- SnSi6C3Ge4 in Cm, +0.75% uniaxial strain along [100]: DFT (PBEsol) volume per atom 16.1 Å3/atom